crystal; space group; case; functional; remark; surface energy γ [J/m²]
(100)-oriented monoclinic HfO2 surface; No. 14; 5.0 Å thick film; mBEEF; doubtful: it includes the strain energy of another functional's geometry; 1.53
La-Ir-Pd compound La2IrPd; No. 123; (110) surface plane, 7.6 Å thick film; HSEsol; doubtful: it includes the strain energy of another functional's geometry; 0.98
Cr-Rh compound CrRh2; No. 194; (0001) surface plane, 6.4 Å thick film; DFT (LDA); doubtful: it includes the strain energy of another functional's geometry; 1.84
Zr-Au-In compound ZrAuIn; No. 186; (11-20) surface plane, 6.9 Å thick film; DFT (r2SCAN); -; 1.61
(100)-oriented Ba4AsBr5 surface; No. 71; 4.9 Å thick film; MACE-MPA-0+D3(BJ) (machine-learned potential); -; 0.42
(010)-oriented SnSi6C surface; No. 8; 9.1 Å thick film; DFT (LDA); doubtful: it includes the strain energy of another functional's geometry; 1.14
Ti-Al compound Ti2Al; No. 189; (10-10) surface plane, 8.7 Å thick film; DFT (r2SCAN); -; 1.89
RuRhPt2Al4; P4mm; (110) surface, 6.5 Å film; hybrid DFT (HSE06); doubtful: it includes the strain energy of another functional's geometry; 1.68
Ca-La-Ir compound Ca2La3Ir2; No. 12; (110) surface plane, 11.2 Å thick film; vdW-DF2; doubtful: it includes the strain energy of another functional's geometry; 0.94
Sc-Ag-Zn compound ScAg3Zn2; No. 194; (10-10) surface plane, 11.6 Å thick film; optPBE-vdW; doubtful: it includes the strain energy of another functional's geometry; 1.08
Fe-Co-Pd compound FeCo6Pd; No. 156; (11-20) surface plane, 5.0 Å thick film; DFT-PBEsol; -; 2.54
(11-20)-oriented In4P2AsSb surface; No. 156; 8.6 Å thick film; r2SCAN+SOC; doubtful: it includes the strain energy of another functional's geometry; 0.45
(100)-oriented zircon-type VTmO4 surface; -; 3.5 Å thick film; PBEsol+SOC; -; 0.62
CsAuC2 (cesium gold carbide); No. 123; (110) surface plane, 13.4 Å thick film; DFT (r2SCAN); -; 0.14
(11-20)-oriented Sc4C2F surface; No. 166; 4.9 Å thick film; DFT (r2SCAN); -; 1.83
Pd6InBi2; P-62m; (10-10) surface, 19.5 Å film; hybrid DFT (HSE06); doubtful: it includes the strain energy of another functional's geometry; 0.99
TiRuSi (titanium ruthenium silicide); No. 62; (100) surface plane, 6.0 Å thick film; MS0; doubtful: it includes the strain energy of another functional's geometry; 2.80
Ba-Y-Pd-Ga compound BaYPd2Ga2; No. 164; (11-20) surface plane, 9.0 Å thick film; hybrid DFT (HSE06); doubtful: it includes the strain energy of another functional's geometry; 0.92
Ba8Au2P (barium gold phosphide); No. 12; (100) surface plane, 6.6 Å thick film; DFT-PBEsol; -; 0.36
CsF2; I4/mmm; (001) surface, 10.7 Å film; DFT-PBEsol; -; 0.20
Hf-Pd-Cu compound HfPdCu; No. 123; (110) surface plane, 7.1 Å thick film; MACE-MPA-0 (machine-learned potential); -; 1.44
TiB; Cmcm; (100) surface, 6.5 Å film; hybrid DFT (HSE06); doubtful: it includes the strain energy of another functional's geometry; 3.56
Sc2NiAs; Amm2; (010) surface, 7.3 Å film; r2SCAN+rVV10; -; 1.86
(001)-oriented MgK2H3F surface; No. 71; 13.3 Å thick film; r2SCAN+D4; -; 0.19